{"compound": "aluminum vanadium oxide (AlVO3)", "space_group": "P1, no. 1", "method": "r2SCAN+U", "mean Al Bader volume [Å^3]": 3.5, "mean V Bader volume [Å^3]": 7.7, "mean O Bader volume [Å^3]": 13.4}
{"compound": "erbium rhodium germanide (Er2Rh3Ge5)", "space_group": "C2/c, no. 15", "method": "DFT (r2SCAN)", "ρλ figure of merit along the worst transport axis [×10⁻¹⁶ Ω m²]": 39.6}